- NbZr3S8 in R-3m, ultrathin sheet, 1 layer: HSE06 work function 5.4 eV